WCrSi4 in C2/m, neutral interstitial O atom, 36-atom supercell, referenced to the pure elements
functional: GGA-PBEsol
defect formation enthalpy ΔH_f: 1.33 eV

alpha-tin monosulfide in Pnma
functional: LAK
computed energy gap: 1.32 eV
experimental value: band gap = 1.08 eV (orthorhombic, single crystal, 300 K, indirect, optical absorption)

HfSeTe in P3m1, two-dimensional (2D) nanosheet, 3-layer-thick film
functional: PBE+D3(BJ)
remark: doubtful
work function φ: 4.74 eV

Pt3Au2Ag in Amm2
functional: WC
DOS within ~0.4 eV of E_F: 0.548 states/eV per atom

In5GaAs4N2 in P1
functional: LDA
mean atomic volume: 21.9 Å^3/atom

(10-10)-oriented CdI2-type palladium ditelluride surface, d_slab = 14.2 Å
functional: WC
work function φ: 4.76 eV

CsI3 (cesium triiodide) in Pnma, (010) surface, d_slab = 6.8 Å
functional: GGA-PBEsol
E_vac − E_CBM: 3.81 eV

ordered W0.75Mo0.25S1.25Se0.75 in Cm, neutral S monovacancy (site 3 of 5), 24-atom supercell, referenced to the pure elements
functional: r2SCAN+rVV10
remark: doubtful: it includes the strain energy of another functional's geometry
defect formation enthalpy ΔH_f: 3.40 eV

Ge2TeSe, sheet
functional: HSE
E_vac − E_CBM: 3.19 eV

beta-tungsten diphosphide, S incorporated on the P sublattice (4-fold site), 1/24 substitution
functional: GGA-PBEsol
DOS within ~0.4 eV of E_F: 0.181 states/eV per atom

(001)-oriented rutile-type ruthenium dioxide surface, d_slab = 4.7 Å
functional: MACE-MPA-0 (machine-learned potential)
surface energy σ: 1.74 J m-2

(10-10)-oriented Al6SbP2As3 surface in P31m, d_slab = 18.1 Å
functional: PW91
remark: doubtful: it includes the strain energy of another functional's geometry
surface energy σ: 0.71 J m-2

LaScTe3 in P3m1
functional: vdW-DF2
computed energy gap: 0.92 eV

ordered Sn0.5Ge0.5Bi2Te4 in Cm, two-dimensional (2D) nanosheet, 1L
functional: vdW-DF2
remark: doubtful
E_vac − E_CBM: 5.00 eV

chalcopyrite copper indium diselenide in I-42d, neutral interstitial Cu, 32-atom simulation cell
functional: LDA
computed energy gap between occupied and unoccupied states: 0.000 eV

ordered Al0.75In0.25P0.25As0.75 in Amm2, neutral P on the Al site (next to 4 As), 32-atom supercell, referenced to the pure elements
functional: LDA
remark: doubtful: it includes the strain energy of another functional's geometry
defect formation enthalpy ΔH_f: 2.70 eV